compound; space group; system; method; work function [eV]
Zr3GeO; Cmcm; (110) surface, 10.1 Å film; DFT (PBEsol); 3.6
Al3Rh2Ti; -; (110) surface slab, ≈8-Å-thick layer, indices in the ordered crystal's lattice basis; vdW-DF3-opt1; 4.7
SnPb2SSe2; No. 164; (11-20) slab, thickness t = 6.3 Å; DFT-LDA; 4.3
Cu5ScY4; No. 123; (101) slab, thickness t = 13.3 Å; r2SCAN meta-GGA; 3.4